r2SCAN meta-GGA gives amorphous Ti55Ta30Cu15 (remark: a learned potential made the glass; some cells are partly ordered; not converged) a Seebeck coefficient at 300 K of 2.9 μV/K.
r2SCAN meta-GGA gives amorphous Ni67W17Zr16 (remark: a learned potential made the glass; some cells are partly ordered; not converged) a Seebeck coefficient at 300 K of 0.6 μV/K.
r2SCAN meta-GGA gives amorphous Ni55Ta20Si15Al10 (remark: a learned potential made the glass; not converged) a Seebeck coefficient at 300 K of 1.4 μV/K.
r2SCAN meta-GGA predicts that a-Zr-Nb-P-Si (22 at.% Nb, 10 at.% P and 6 at.% Si, balance Zr) (remark: a learned potential made the glass; not converged) has a Seebeck coefficient at 300 K of 2.3 μV/K.
r2SCAN meta-GGA predicts that melt-quenched amorphous Si-W (44 at.% W, balance Si) (remark: a learned potential made the glass; not converged) has a Seebeck coefficient at 300 K of -0.3 μV/K.
r2SCAN meta-GGA gives amorphous Ti64Ni36 (remark: a learned potential made the glass; not converged) a Seebeck coefficient at 300 K of 1.6 μV/K.
r2SCAN meta-GGA gives a-Zr-B-Si (17 at.% B and 9 at.% Si, balance Zr) (remark: a learned potential made the glass; not converged) a Seebeck coefficient at 300 K of 1.2 μV/K.
r2SCAN meta-GGA predicts that melt-quenched amorphous Ni-Ti-N (28 at.% Ti and 22 at.% N, balance Ni) (remark: a learned potential made the glass; the alloy has partly unmixed; some cells are partly ordered; not converged) has a Seebeck coefficient at 300 K of -1.5 μV/K.